{"compound": "m-hafnium oxide", "system": "vacancy-carbon pair (V_O–C_O), charge +1, spin 1/2, on the O site with 4 Hf at a mean 2.20 Å and the O site with 3 Hf at a mean 2.08 Å, about C1 symmetry, nucleus: Hf with 5 O at 2.04 to 2.17 Å and 1 C at 2.16 Å, 2.16 Å from the atom with the most spin", "method": "DD-PBE0 on HSE06 geometries", "remark": "this charge is never the stable one; the isotropic part lacks core polarization", "Hf-177 isotropic HFCC [MHz]": 20.3, "axial part (A∥ − A_iso)/2 of the ¹⁷⁷Hf hyperfine tensor [MHz]": 4.33}